DFT results

compound & symmetry & case & functional & result \\
\hline
NbVC & #156 & neutral Nb-on-vanadium antisite defect (site 2 of 3), supercell size: 36 atoms & r²SCAN & mean outward shift of the defect site's first shell of neighbours 0.053 Å; largest shift of a host atom 0.057 Å \\
Pb2GeO4 & Fddd & - & SevenNet-0 (machine-learned potential) & energy of formation -1.43 eV/atom \\
CoNi₅ & #187 & (112̄0) surface plane, 4.9 Å slab & GGA-PBEsol & surface energy 2.78 J/m2 \\
Ba₅ZnIn₂ & #55 & (0 1 0) surface plane, 7.1 Å slab & HSE & work function 2.16 eV \\